formula	space group	system	theory	remark	result
In2Al5As4Bi3	R3m	-	PET-MAD-S 1.6 (machine-learned potential)	-	elastic stiffness c44 24.45 GPa; Voigt-Reuss-Hill Poisson ratio ν_VRH 0.283; isotropic aggregate VP 4.044 km/s; polycrystalline transverse sound velocity 2.225 km/s; Debye characteristic temperature from elastic data 242.5 K
intermetallic PdNiAuIn	P-1	-	r2SCAN meta-GGA	doubtful: the average over energy may be far from the value at the Fermi level itself, and can even change the other way	density of electronic states g(E) within roughly 0.4 eV on either side of the Fermi level 0.406 states/eV per atom
IF3	Cmc21	-	rVV10	-	theoretical lowest direct bandgap 1.586 eV
W2IrNi	Pmm2	-3% uniaxial strain along [100]	HSE06 hybrid DFT	without LO-TO splitting	highest optical phonon frequency at Γ 230 cm^-1
HfZr2Ti3Nb3Pd3	Cmm2	-	r2SCAN meta-GGA	-	ΔEf -0.33 eV per atom
intermetallic Pt3Ni2Au	P4/mmm	at 7.5 GPa	r2SCAN meta-GGA	doubtful	mean atomic volume 13.8 Å³/atom
ordered In0.75Al0.25As	Pmm2	-	HSE06 hybrid DFT	-	theoretical Eg 0.92 eV
intermetallic MgNi2Ga	P4/mmm	using the MgPt2Ga cell parameters	DFT (PBEsol)	-	lowest optical-branch frequency at the BZ center (negative for an imaginary mode) 59.73 cm^-1
La3Y2Si2O12	C2/m	-	HSE06 hybrid DFT	-	mean atomic volume 13.4 Å³/atom
intermetallic TiNbMoZn	P4mm	-3% axial strain along [001] at fixed cross-section	rVV10	-	theoretical Eg 0.00 eV
Re2S2SeTe	P3m1	-	LDA+SOC	-	density of electronic states g(E) within roughly 0.2 eV on either side of the Fermi level 0.664 states/eV per atom
CaC2N2Se2	C2/c	-	r2SCAN+D3(BJ)	-	mean atomic volume 18.4 Å³/atom
scandium gallium silicide (Sc2GaSi2)	P4/mbm	-	r2SCAN meta-GGA	-	mean atomic volume 17.3 Å³/atom
KClF2	C2/m	-	r2SCAN meta-GGA	doubtful	directionally averaged hole effective mass (harmonic mean) 4.225 mₑ
ordered Nb2In0.5Al0.5C	P-6m2	-	DFT (PBEsol)	-	mean atomic volume 14.9 Å³/atom
intermetallic ReOs	Pmma	-	PET-OMAD-S (machine-learned potential)	-	mean atomic volume 14.2 Å³/atom
intermetallic VW4	R-3m	-	DFT (PBEsol)	-	density of electronic states g(E) within roughly 0.2 eV on either side of the Fermi level 0.422 states/eV per atom; polycrystalline shear modulus in the Voigt-Reuss-Hill approximation 137.0 GPa; VRH Young's modulus 356.6 GPa; elastic stiffness c11 479.4 GPa; elastic stiffness c12 205.4 GPa; elastic stiffness c13 215.6 GPa
Tl2HSeBr	P21/m	under biaxial strain of -1.2% in the (001) plane	DFT (PBEsol)	-	theoretical Eg 1.29 eV
Pb3Zn2Se5	R3m	+2% biaxial strain in the (0001) plane	rVV10	without LO-TO splitting	highest optical phonon frequency at Γ 225 cm^-1
ordered ZrVSi0.25Ge0.75	I4mm	-	DFT (PBEsol)	-	elastic stiffness c33 319.8 GPa; elastic stiffness c44 102.5 GPa; Voigt-Reuss-Hill Poisson ratio ν_VRH 0.305; isotropic aggregate VP 6.129 km/s; polycrystalline transverse sound velocity 3.244 km/s; Debye characteristic temperature from elastic data 425.7 K
ordered Hf0.75Zr1.25Al	Cm	-	AM05	doubtful: it includes the strain energy of another functional's geometry	E_mix (ref. Zr2Al and Hf2Al, both P-62m) 4.074 meV/atom
lanthanum zinc arsenide (LaZnAs)	P63/mmc	-	PET-MAD-S 1.6 (machine-learned potential)	-	elastic stiffness c44 38.75 GPa; Voigt-Reuss-Hill Poisson ratio ν_VRH 0.335; isotropic aggregate VP 3.874 km/s; polycrystalline transverse sound velocity 1.931 km/s; Debye characteristic temperature from elastic data 228.0 K
Rb2K2Na4Se3S	I4mm	-	optB88-vdW	doubtful: it includes the strain energy of another functional's geometry	E_mix (ref. RbKNa2Se2 and RbKNa2S2, both P4mm) 4.910 meV/atom
TlO3Br	R3m	-	DFT (PBEsol)	-	ε(0) 17.7